First-principles data

crystal & symmetry & method & result \\
\hline
Al$_{2}$B$_{2}$CaO$_{7}$ & R32 & r²SCAN & average Bader volume per Ca atom 12.1 Å³; average Bader volume per Al atom 3.6 Å³; average Bader volume per B atom 1.6 Å³; average Bader volume per O atom 17.9 Å³ \\
LaZr$_{3}$ & P4/mmm & r²SCAN & average Bader volume per La atom 29.1 Å³; average Bader volume per Zr atom 25.2 Å³ \\